## P21/c ZrO$_2$ with 12.5% of the cations replaced by Lu and 12.5% by Nb, 0 GPa, Zr$_{24}$Lu$_4$Nb$_4$O$_{64}$ quasirandom supercell, single configuration
r2SCAN meta-GGA results
remark: not checked against measurements
mean optical permittivity: 4.95

## P42/nmc tetragonal HfO$_2$ containing 6.25% silicon on the metal sites, epitaxially strained to the (001) plane of the polar phase at -1% biaxial strain, in its own lowest-energy orientation, single Hf$_{30}$Si$_2$O$_{64}$ SQS
DFT-LDA results
remark: not checked against measurements; the tetragonal cell is distorted, and is tetragonal only on average
mean optical permittivity: 5.05